1. CoNiS2 (P-4m2, tetragonal), +1.5% uniaxial strain along [100]: rVV10+SOC density of states within about 0.4 eV of the Fermi level 1.039 states/eV per atom, largest spin moment on one atom 1.238 μB, largest orbital moment on one atom, in size 0.044 μB
2. BeLiP (P4/nmm, tetragonal), +0.75% uniaxial strain along [001]: PBEsol electron effective mass 0.32 m_e
3. AlB2BaGaO7 (R3, rhombohedral): r2SCAN+D3(BJ) (remark: doubtful: it includes the strain energy of another functional's geometry) formation energy -2.8 eV/atom
4. beta-cristobalite silica (I-42d, tetragonal), +3% biaxial strain in the (110) plane: HSE06 lowest optical phonon at the zone centre (negative if imaginary) 93.47 cm⁻¹
5. I4MgV (R-3m, rhombohedral): SCAN+rVV10 (remark: doubtful: it includes the strain energy of another functional's geometry) formation energy -1.3 eV/atom
6. Ge3S2Se3Sn2 (R3m, rhombohedral), at 0.5 GPa: r2SCAN+rVV10 volume 23 Å³/atom
7. As2BaCu2 (P4/mmm, tetragonal): PBEsol lowest optical phonon at the zone centre (negative if imaginary) 84.64 cm⁻¹, resistivity from phonons at 300 K (in the basal plane) 26.85 μΩ cm, resistivity from phonons at 300 K (along c) 30.31 μΩ cm, electron-phonon coupling constant λ 0.535, electrons' mean free path at 300 K 6.210 nm
8. HfAu (P4/mmm): AM05 density of states within about 0.2 eV of the Fermi level 0.986 states/eV per atom, mean Fermi velocity 5.548 10⁵ m/s, Drude plasma energy (mean over directions) 7.160 eV, Drude plasma energy (in the basal plane) 7.578 eV, Drude plasma energy (along c) 6.239 eV, resistivity times mean free path, ρλ (mean over directions) 6.236 10⁻¹⁶ Ω m²
9. Cd4Hg2S3Se3 (P3m1, trigonal), on the lattice of Hg2Zn4S3Se3: HSE06 (remark: without LO-TO splitting) highest zone-center phonon 348 cm-1
10. AgMg2Ga (R3m): PET-MAD-S 1.6 (machine-learned potential) formation energy -0.1 eV/atom
11. CaGaLuSi (Amm2, orthorhombic): optB86b-vdW density of states within about 0.2 eV of the Fermi level 0.691 states/eV per atom
12. Mg2Ga3 (R-3m): PBEsol bulk modulus 54 GPa